We ran hybrid DFT (HSE06) on the (O_N + Fe_Ga) complex in GaN (charge 0, spin 2, about Cs symmetry, nucleus: N with 3 Ga at 1.90 to 1.92 Å and 1 Fe at 2.07 Å, 2.07 Å from the atom with the most spin) and found that its principal component of A(¹⁴N) with the smallest absolute value is 2.15 MHz, its intermediate-magnitude principal value of the ¹⁴N hyperfine tensor is 2.89 MHz, its principal ¹⁴N hyperfine coupling constant of largest magnitude is 4.30 MHz and its core polarisation term of the ¹⁴N isotropic HFCC is -0.39 MHz. When Li on Al's site next to Ti on Al's site in wurtzite AlN (space group P63mc) (charge 0, spin 1/2, about Cs symmetry, nucleus: N with 3 Al at 1.89 Å and 1 Li at 2.34 Å, with the most spin) is calculated with hybrid DFT (HSE06), the principal component of A(¹⁴N) with the smallest absolute value is -13.4 MHz, the intermediate-magnitude principal value of the ¹⁴N hyperfine tensor is -13.4 MHz, the principal ¹⁴N hyperfine coupling constant of largest magnitude is 91.3 MHz and the core polarisation term of the ¹⁴N isotropic HFCC is -34.4 MHz. We ran hybrid DFT (HSE06) on the (V_B + C_N) complex in BN (space group F-43m, no. 216) (charge 0, spin 1, about C3v symmetry, nucleus: N with 4 B at 1.56 to 1.58 Å, 2.46 Å from the atom with the most spin, mean of 6 alike) and found that its principal component of A(¹⁴N) with the smallest absolute value is 1.94 MHz, its intermediate-magnitude principal value of the ¹⁴N hyperfine tensor is 1.96 MHz, its principal ¹⁴N hyperfine coupling constant of largest magnitude is 5.57 MHz and its core polarisation term of the ¹⁴N isotropic HFCC is -1.09 MHz.